Calculated properties

We ran HSE06 ΔSCF on r2SCAN geometries on an In atom (with a share of the trapped electrons; neighbours O at 2.12, 2.13, 2.15 and 2.16 Å; nearest metal In at 2.84 Å; 2.08 Å from the defect) at an O vacancy (charge 0; the missing O was bonded to 3 In; nearest metals In at 1.4 Å, In at 2.1 Å, In at 2.2 Å, Ga at 3.1 Å and Zn at 3.3 Å) in amorphous oxide with a metal composition of In:Ga:Zn = 2:3:1 (remark: not checked against measurements; a learned potential made the glass) and found that its In 3d core-level shift (CLS) from the mean In binding energy in the pristine film is -0.24 eV.
When Sb at the Al position (SbAl) in cubic Ga₃AlP₄ (#215) (an ordered alloy) is calculated with r²SCAN, the shortest Sb–P separation, defect charge 0 is 2.60 Å and the displacement of Sb from the lattice site in charge state 0 is 0.23 Å.
We ran RPBE on Pt/V(110), single adatom at a close-packed step (remark: the same calculation in r2SCAN+rVV10 missed its lab check on metal adatoms; the program warned about an electronic state) and found that its atomic adsorption energy at the ascending step edge, relative to the free atom (negative if bound) is -6.639 eV.
When a Zn atom (bonded to 4 O and 1 H; to 4 O without the defect; 1.82 Å from the defect) at an O vacancy holding one H (charge -1; as H on metal; the missing O was bonded to 4 Zn; nearest metals Zn at 1.8 Å, Zn at 1.8 Å, Zn at 2.0 Å, Zn at 2.2 Å and Ga at 3.1 Å) in amorphous Ga-Zn oxide (Ga:Zn = 1:2) is calculated with LAK on r2SCAN geometries (remark: such values missed their lab check; a learned potential made the glass; it may ionize in a larger cell; metals trap two of the electrons, and in HSE06 such forms are almost never as stable as charge +1), the ⁶⁷Zn NMR quadrupolar coupling parameter C_Q is -13.2 MHz.
We ran G0W0@ωB97X-D3(BJ)//ωB97X-D3(BJ) on gaseous TeMe(NEt2) (name: (diethylamido)(methyl)tellurium) (remark: not checked against measurements) and found that its ionisation energy of occupied level 8, counted from the highest, degenerate levels grouped is 14.3 eV, its ionisation energy of occupied level 9, counted from the highest, degenerate levels grouped is 14.4 eV, its ionisation energy of occupied level 10, counted from the highest, degenerate levels grouped is 15.2 eV, its ionisation energy of occupied level 11, counted from the highest, degenerate levels grouped is 15.8 eV, its ionisation energy of occupied level 12, counted from the highest, degenerate levels grouped is 16.0 eV and its ionisation energy of occupied level 13, counted from the highest, degenerate levels grouped is 17.8 eV.
When Be/Zr co-doped rocksalt AlN with 8.33% Be and 8.33% Zr on the cation sites (stress-free, one quasi-random Al40Be4Zr4N48 cell) is calculated with r²SCAN (remark: not checked against measurements), the a-axis lattice parameter is 4.103 Å.
We ran HSE06 on V_As near the interface of coherently strained Al₀.₂₅Ga₀.₇₅As on GaAs(001) (2.1 Å into the Al0.25Ga0.75As from interface 1, at a site bonded to 1 Al + 3 Ga) (remark: one site in one model; a metastable level; this method missed its lab check) and found that its Fermi level position above the GaAs VBM where the stable charge state changes between +3 and +2 is 0.03 eV, its trap depth below the GaAs conduction band edge, +3/+2 transition is 1.22 eV, its Fermi level position above the Al₀.₂₅Ga₀.₇₅As VBM where the stable charge state changes between +3 and +2 is 0.17 eV, its trap depth below the Al₀.₂₅Ga₀.₇₅As conduction band edge, +3/+2 transition is 1.41 eV, its Fermi level position above the GaAs VBM where the stable charge state changes between +1 and 0 is 0.68 eV and its trap depth below the GaAs conduction band edge, +1/0 transition is 0.57 eV.
When Al on Hf's site next to S on O's site in monoclinic HfO2 (P21/c) (charge 0, spin 1/2, on the O site with 3 Hf at a mean 2.08 Å, about C1 symmetry, nucleus: Hf with 7 O at 2.08 to 2.24 Å and 1 S at 3.02 Å, 3.02 Å from the atom with the most spin) is calculated with DD-PBE0 on HSE06 geometries (remark: this charge is never the stable one; the isotropic part lacks core polarization), the isotropic component of the ¹⁷⁷Hf hyperfine tensor is -11.6 MHz and the dipolar ¹⁷⁷Hf hyperfine coupling constant T (A∥ = a_iso + 2T) is 0.35 MHz.